Simulation summary

At the RPBE//rev-vdW-DF2 level, Ru(CH2CHCHCH2)(PhEt) adsorbed on Ru(10-15) (PhEt: ethylbenzene) (remark: the same calculation in rev-vdW-DF2 missed its lab check on binding energies) shows a harmonic free energy of adsorption at 10 Pa (200 °C) of -0.53 eV, a harmonic free energy of adsorption at 10 Pa (300 °C) of -0.25 eV and a harmonic free energy of adsorption at 10 Pa (400 °C) of 0.02 eV.
According to DFT (r2SCAN), S in place of Co at the Σ3 (112)[11̄0] symmetric tilt boundary of CaF2-structure CoSi₂ (solute concentration at the boundary of 1 atom/1.04 nm²) (remark: not checked against measurements) has a segregation energy from a substitutional site in bulk CoSi2 (negative if bound) (most stable site) of -0.54 eV.
At the r2SCAN on r2SCAN+rVV10 geometries level, one CO2 molecule in organosilicate glass (SiCOH) with one methyl group to three Si (modelled as Si30C10O55H30) (remark: not checked against measurements; the glass is a bond-switching model) shows a solution energy at the lowest site (from the free gas, negative if bound, median over 5 cells) of -0.16 eV.
At the harmonic transition-state theory on rev-vdW-DF2 level, the reaction RhCp(CO)2* + O* → RhCp(CO)* + CO2* on Rh(211) (remark: this method missed its lab check on barriers; a bond is so stretched that an adsorbate may be little more than its pieces; the saddle is only one stage's, and another may be higher; the barrier may be far too high, as the path may not begin at the reactant's lowest pose; DFT didn't follow the whole path) shows a log10 of the forward rate constant in s⁻¹ (200 °C, per site at unit coverages) of -3.6, a log10 of the forward rate constant in s⁻¹ (300 °C, per site at unit coverages) of -0.8 and a log10 of the forward rate constant in s⁻¹ (400 °C, per site at unit coverages) of 1.2.